Formula; Symmetry; Case; Method; Incompressibility [GPa]
KIn3I4; No. 65; -; SevenNet-0 (machine-learned potential); 15
CaHgAs; No. 12; -; PBEsol+D3; 66
Na5CuO2Te; P4/mmm; -; MACE-MPA-0 (machine-learned potential); 32
Mn2Rh3Ge; No. 164; external pressure of 6 GPa; DFT-HSE06; 216
Nb3Cu; No. 129; -; DFT-PBEsol; 179
BaPt3Cu2; No. 191; -; DFT-HSE06; 129
Sc3S4; I-43d; -; MACE-MPA-0 (machine-learned potential); 84
Pt5NiPdSi2; No. 119; -; PET-OMat-S (machine-learned potential); 170